DFT results

- InGaO2 (R-3m), negative charge carriers (e⁻): r2SCAN+SOC (remark: The undoped crystal's own electrons and holes change the coefficient by 10 μV/K or more up to 10²⁰ per cm³ at 300 K, up to 10²⁰ at 600 K and up to 10²⁰ at 900 K, and the second set's often at heavier doping and lower temperature too. Those values, of which some even have their sign reversed, hang on the overlap, and on giving electrons and holes the same relaxation time. r2SCAN can close a real gap. HSE06 gives these bands a gap of 0.05 eV) 600 K Seebeck coefficient when doped to 1e+18 carriers per cubic centimeter 44 uV/K, 600 K Seebeck coefficient when doped to 1e+19 carriers per cubic centimeter 39 uV/K, 600 K Seebeck coefficient when doped to 1e+20 carriers per cubic centimeter -25 uV/K, 600 K Seebeck coefficient when doped to 1e+21 carriers per cubic centimeter -76 uV/K
- RbCd(NO2)3 (R3): DFT-r2SCAN C11 54.2 GPa, C12 27.2 GPa, C13 27.5 GPa, C33 49.5 GPa, C44 19.7 GPa, C14 5.1 GPa
- MoB3 (R-3m): DFT-r2SCAN average second-order on-site IFC of Mo atoms 360 N/m, average second-order on-site IFC of B atoms 300 N/m
- Cu2MgSiSeS3 (Cm): DFT-r2SCAN (remark: signs depend on the cell's orientation) electro-optic coefficient r31 -0.15 pm/V, electro-optic coefficient r11 -0.14 pm/V, electro-optic coefficient r62 -0.11 pm/V, electro-optic coefficient r21 0.03 pm/V